{"compound": "TiMgBi2O6", "space_group": "P2_1/c", "method": "DFT (r2SCAN)", "density [g/cm^3]": 8.08, "decomposition energy ΔEd (compound minus competing phases) [meV/atom]": 33, "energy of cohesion [eV atom⁻¹]": 5.03}
{"compound": "CdTe", "system": "temperature: 600, bands: hse06, carriers: electrons, doping: 19", "method": "AMSET without the carriers' screening of phonons (r2SCAN's bands fitted to HSE06's, with spin-orbit coupling)", "n-type Seebeck coefficient S (10¹⁹ cm⁻³, 600 K, AMSET) [uV/K]": -127, "maximum n-type power factor at 600 K (AMSET) [μW/(cm K²)]": 4.4, "peak n-type thermoelectric power factor S²σ at 600 K along the most favorable axis, from AMSET [μW/(cm K²)]": 4.4, "best-to-worst-axis S²σ ratio at 600 K from AMSET, at the electron concentration that maximizes the best-axis S²σ": 1.0, "zT_max (n-type, 600 K, assumed κ_lat)": 0.22}
{"compound": "In2BiSe3", "space_group": "Immm", "method": "r2SCAN+rVV10", "density [g/cm^3]": 7.02, "decomposition energy ΔEd (compound minus competing phases) [meV/atom]": 121, "energy of cohesion [eV atom⁻¹]": 3.11, "density of states at the Fermi energy [per eV per atom]": 0.32}
{"compound": "Pt2HgTe3", "space_group": "P-3m1", "method": "r2SCAN+rVV10", "net spin moment [Bohr magnetons per atom]": 0.00}
{"compound": "Ti4ScN5", "space_group": "R-3m", "system": "spin-orbit: if heavy", "method": "DFT (r2SCAN)", "Allen-Dynes logarithmic average frequency ωln (r2SCAN, any SOC correction included) [meV]": 34.2, "clean-limit London penetration depth (r2SCAN, with any spin-orbit correction) [nm]": 46, "r2SCAN superconducting coherence length in the clean limit, including any spin-orbit correction [nm]": 53, "r2SCAN Fermi-surface spread of the superconducting gap Δk, including any spin-orbit correction [%]": 36, "λ⟨ω²⟩ (r2SCAN, with any SOC correction) [meV²]": 1196}
{"compound": "AlCdSbSe", "space_group": "R3m", "method": "r2SCANh", "computed direct gap Eg^dir [eV]": 1.38, "density [g/cm^3]": 4.90, "decomposition energy ΔEd (compound minus competing phases) [meV/atom]": -29}
{"compound": "ilmenite-type LiAsO3", "method": "DFT (r2SCAN)", "shear modulus [GPa]": 53, "Young's modulus (Y) [GPa]": 137}
{"compound": "Er3Fe5O12", "space_group": "Ia-3d", "method": "DFT (r2SCAN)", "remark": "4f moments left out", "net spin moment [Bohr magnetons per atom]": 0.25, "lab value": "saturation moment per atom = 0.51 μB (garnet, saturation moment at 0 K)"}